DFT results

* InAl7N5AsP2 [Pm], +2% [010] uniaxial strain: evGW@r2SCAN theoretical electronic band gap 1.13 eV
* Sn3PbF4Br4 [Cm]: HSE06 hybrid DFT theoretical electronic band gap 3.03 eV
* Hf2Nb2N3 [Imm2]: GGA-PBEsol theoretical electronic band gap 0.00 eV
* AgZn2AlSe4 [I-42m]: GW (G₀W₀@r2SCAN) theoretical electronic band gap 2.41 eV